Pd$_{2}$YEu in Amm2; DFT-r2SCAN; average Bader charge of Eu: 1.24 e; average Bader charge of Y: 1.66 e; average Bader charge of Pd: -1.45 e
RuNi$_{2}$Se$_{4}$ in P$\bar{1}$; DFT-r2SCAN; bulk modulus B$_{0}$: 103 GPa
HgMg$_{3}$Se$_{4}$ in Pmn2$_{1}$; r²SCAN+rVV10; Hg 5d electron count per atom (filled states): 10; mean energy of the filled mercury 5d states measured from the valence band edge: -5.82 eV; Se 4p electron count per atom (filled states): 5.3; mean energy of the filled selenium 4p states measured from the valence band edge: -1.60 eV
IrRh$_{3}$La$_{2}$P$_{4}$ in P$\bar{4}$m2; DFT-r2SCAN; colour parameter L*: 73; color coordinate a*: 4; CIELAB b* (+ yellow, − blue): 5; metric chroma C*$_{ab}$: 6
Ta$_{2}$NiSr$_{3}$O$_{9}$ in P$\bar{3}$m1; r²SCAN+U shifted to the HSE06 gap; photon energy at which the direct absorption coefficient reaches 1 μm⁻¹: 5.13 eV; calculated absorption onset relative to the band gap: 0.41 eV; photon energy at which the direct absorption coefficient reaches 10 μm⁻¹: 5.66 eV; α$_{direct}$ at λ = 589 nm: 0.00 per μm; ideal solar cell efficiency for a 0.5 μm thick absorber with direct absorption only: 0.0 %
Mn$_{5}$CrTi$_{2}$B$_{2}$ in P4/mbm; DFT-r2SCAN; μ$_{0M}$: 0.64 T; spin polarisation at the Fermi level: -40 %
Ga$_{3}$Ti$_{7}$Hf$_{3}$Sb$_{3}$ in P$\bar{6}$2m; DFT-r2SCAN; Hf 5d partial density of states at the Fermi level per eV per Hf atom: 0.51; Ti 3d partial density of states at the Fermi level per eV per Ti atom: 0.85; Ga 4s partial density of states at the Fermi level per eV per Ga atom: 0.004; Ga 4p partial density of states at the Fermi level per eV per Ga atom: 0.070; Sb 5s partial density of states at the Fermi level per eV per Sb atom: 0.003; Sb 5p partial density of states at the Fermi level per eV per Sb atom: 0.049
AsTe$_{3}$ in Cmmm; r²SCAN+rVV10; Te 5p electron count per atom (filled states): 4.0; occupied Te 5p band center relative to the Fermi level: -3.51 eV
CuMgSi in P4/nmm; DFT-r2SCAN; Cu 3d partial density of states at the Fermi level per eV per Cu atom: 0.12; Si 3p partial density of states at the Fermi level per eV per Si atom: 0.57
PbGdAgSe3 in P21/m; r²SCAN+rVV10; hull distance: 34 meV/atom; crystal binding energy relative to isolated atoms: 4.24 eV per atom; crystallographic density D$_{x}$: 7.60 g/cm3; formation enthalpy with spin-orbit coupling: -1.084 eV per atom
In$_{3}$Co$_{2}$La$_{3}$ in C2/m; DFT-r2SCAN; In 5s electron count per atom (filled states): 1.2; occupied In 5s band center relative to the Fermi level: -5.68 eV; In 5p electron count per atom (filled states): 2.1; occupied In 5p band center relative to the Fermi level: -1.96 eV
CrYLaN$_{4}$ in P2$_{1}$/m; DFT-r2SCAN; elastic stiffness constant C$_{46}$: -13.8 GPa
MnNa$_{2}$Cl$_{6}$ in R$\bar{3}$; r²SCAN+U+rVV10; formation enthalpy: -1.48 eV per atom
SnPd$_{2}$Ca$_{6}$ in Immm; DFT-r2SCAN; average volume per atom: 28.9 Å³/atom
Sr2CoZnN in P4/mmm; DFT-r2SCAN; largest magnetic moment from the spin density integrated over an atomic sphere: 1.33 μ_B
ZnAg$_{3}$Sc$_{4}$ in P4/mmm; DFT-r2SCAN; imaginary dielectric function ε$_{2}$ (interband only) at 3 eV: 8.3; imaginary dielectric function ε$_{2}$ (interband only) at 5 eV: 6.9
AlMgCsF$_{6}$ in Imma; DFT-r2SCAN; effective mass of holes in the b direction: 5.5 mₑ; hole effective mass along [001]: 29 mₑ; hole effective mass along a: 36 mₑ
AuZr$_{3}$N in Cmcm; DFT-r2SCAN; average Bader charge of Zr: 1.41 e; average Bader charge of Au: -2.23 e; average Bader charge of N: -2.00 e
Zr4SnC2Bi in P-6m2; DFT-r2SCAN; interband ε$_{2}$ averaged over 800–2500 nm: 29
CuPd$_{2}$Ge$_{4}$ in R$\bar{3}$m; DFT-r2SCAN; imaginary dielectric function ε$_{2}$ (interband only) at 0.5 eV: 86; imaginary dielectric function ε$_{2}$ (interband only) at 0.75 eV: 58; imaginary dielectric function ε$_{2}$ (interband only) at 1 eV: 51; imaginary dielectric function ε$_{2}$ (interband only) at 1.25 eV: 35; imaginary dielectric function ε$_{2}$ (interband only) at 1.5 eV: 24; imaginary dielectric function ε$_{2}$ (interband only) at 2 eV: 21
C$_{7}$H$_{2}$Ag$_{2}$O$_{6}$ in C2/c; r²SCAN+rVV10; elastic stiffness constant C$_{44}$: 25.9 GPa; elastic stiffness constant C$_{55}$: 35.3 GPa; elastic stiffness constant C$_{66}$: 23.3 GPa; elastic stiffness constant C$_{15}$: -24.9 GPa; elastic stiffness constant C$_{25}$: -27.9 GPa; elastic stiffness constant C$_{35}$: -27.2 GPa
Na3NbBr7 in Cm; r²SCAN+rVV10 shifted to the HSE06 gap; calculated absorption onset relative to the band gap: 0.12 eV; photon energy at which the direct absorption coefficient reaches 10 μm⁻¹: 3.14 eV; α$_{direct}$ at λ = 589 nm: 0.049 per μm; ideal solar cell efficiency for a 0.5 μm thick absorber with direct absorption only: 7.6 %
TiKRbO$_{3}$ in P2$_{1}$/m; DFT-r2SCAN; average volume per atom: 16.6 Å³/atom
Ni$_{3}$Ge$_{2}$ in Cmcm; DFT-r2SCAN; (ρλ)_max (worst transport axis): 14.3 ×10⁻¹⁶ Ω m²